DFT results

Calculations on Ca6Zn2N (space group Fm-3m) (on the lattice of Ca6Mg2N) with r²SCAN yield a mean nearest-neighbor separation of 2.708 angstrom and a mean bond length between the Zn site and its 12 nearest neighbours of 3.654 angstrom.
With HSE06, we obtain for monoclinic Al6As2NP3 (space group Pm) a calculated minimum direct band gap of 0.804 eV.
Calculations on cubic MnTe2 (manganese ditelluride) (space group Fd-3m) with r²SCAN (remark: doubtful: differences from other cells or methods may come from unequal k-meshes, smearings or other settings) yield a spin polarization near the Fermi level of 60.24 %.
With TASK, we obtain for monoclinic Ge4Pd3Ru (space group Pm) ((001) in-plane biaxial strain of +2%) a calculated energy band gap of 0.00 eV.